revTPSS gives monoclinic BiAlO3 [No. 12] a calculated energy band gap of 1.42 eV.